Computed values

formula; space group; theory; formation energy [eV per atom]
RbHg4Bi3; P4/mmm; r²SCAN; -0.08
monoclinic Fe2Co7Ni3; Cm, #8; GGA-PBEsol; 0.00
TiZrS2Se2; P-3m1; rVV10; -1.33
Fe14CoCd; Cmmm; GGA-PBEsol; 0.12